Calculations on RbF(001) surface (Fm-3m) (d_slab = 13.7 Å) with DFT-LDA yield an ionization energy of 6.1 eV.
Calculations on the (11-20) surface of ScInO3 (R3c) (8.1 Å film) with DFT (r2SCAN) yield an ionization energy of 6.8 eV.
Calculations on FeCo2 (P-3m1) with revPBE (remark: doubtful: it includes the strain energy of another functional's geometry) yield a heat of formation of 0.1 eV atom⁻¹.
Calculations on BiSbTe3 (C2/m) with hybrid DFT (HSE06) yield a theoretical electronic band gap of 0.4 eV.
Calculations on SbI3ClF7 (P1) with PBEsol+D3 yield an effective mass of electrons of 3.10 m_0.
Calculations on a P dopant on a Se site (PSe) in Pb3SSe2 (I4/mmm) (1-in-10 replacement) with DFT (PBEsol) yield a substitution energy E_sub of 1.7 eV.
Calculations on HfBr4 (P2/c) with r2SCAN+D3(BJ) yield a theoretical density of 5.159 g/cc, a mean nearest-neighbour distance of 2.524 Å, a unit-cell edge length a of 6.674 Å, a b of 7.778 Å, a c-axis lattice parameter of 6.517 Å and a conventional unit cell angle β of 108.6 °. Experiment gives HfBr4 (cubic, Pa-3) a density of 4.9 g/cm³ (298 K).
With DFT-LDA, we obtain for PtNiSi2(110) surface (P4mm) (d_slab = 9.2 Å) (remark: doubtful: the cells may differ in a second way, such as a distortion that only some of them made, so their differences needn't come from the stated change) an average DOS within approximately ±0.2 eV of the Fermi level of 0.205 states/eV per atom.